DFT results

Sm2Co7B3 (space group P6/mmm) by r2SCAN => NN Co–B separation 2.06 Å, nearest-neighbour spacing d(Co–Co) 2.43 Å, NN Sm–Co separation 2.89 Å
BaSr7Mn3Ti5O24 (space group Cm) by r²SCAN+U => average Ba Bader charge 1.56 e, average Sr Bader charge 1.63 e, average Mn Bader charge 2.02 e, average Ti Bader charge 2.37 e, average O Bader charge -1.29 e
Hf2ZrPd4Sb4 (space group Pm) by r2SCAN => total DOS at the Fermi energy calculated with SOC 0.15 per eV per atom
Mn3Ru4Al (space group Pmmm) by r2SCAN => imaginary part of the interband dielectric function at 3 eV 23, imaginary part of the interband dielectric function at 5 eV 9.1